Simulation summary

When B on Be's site next to F on O's site in wurtzite BeO (P63mc) (charge +1, Cs symmetry) is calculated with PBEsol at r2SCAN's lattice, the mean separation of the defect's boron atom from 3 neighbouring oxygen atoms is 1.501 angstrom and the mean separation of the defect's fluorine atom from 3 neighbouring beryllium atoms is 1.665 angstrom.